According to PET-OMat-S+D3(BJ) (machine-learned potential), ordered In0.4Ga0.2Al0.4Sb in Cm has a K_0 of 47 GPa.
According to HSE06 hybrid DFT, a two-dimensional structure of ordered InSe0.5S0.5 has a CBM depth below vacuum of 3.96 eV.
At the DFT (PBE) level, Ge2 Ni2 Y1 in I4/mmm shows a density of states N(E) averaged over approximately E_F ± 0.2 eV of 0.677 states/eV per atom.
According to DFT (PBE), a neutral native Al interstitial (Al_i) in ordered AlP0.5As0.5 in R3m (28-atom host supercell) has a theoretical max. energy gap near E_F of 0.607 eV and a theoretical occupied-unoccupied gap of 0.000 eV.
According to r2SCAN meta-GGA, Co3 Cr1 Nb2 in P6_3/mmc has a cell parameter a of 4.813 Å and a c-axis lattice parameter of 7.569 Å.
According to r2SCAN meta-GGA, ordered Sr2Mg0.5Zn0.5N2 in Cmmm has a hole effective mass (harmonic mean over directions) of 0.770 m₀ and an energy of mixing ΔE_mix (reference states: Sr2ZnN2 and Sr2MgN2, both in space group I4/mmm) of 6.698 meV per atom.
According to DFT (PBE), a neutral O interstitial in ScNbO4 in P21 (24-atom cell, from the pure elements) has a defect formation energy of 0.41 eV.
At the DFT (PBE) level, Mo2 Nb1 Ti1 in C2/m shows a cell parameter a of 5.632 Å, a b lattice parameter of 8.830 Å and a c-axis lattice parameter of 2.827 Å.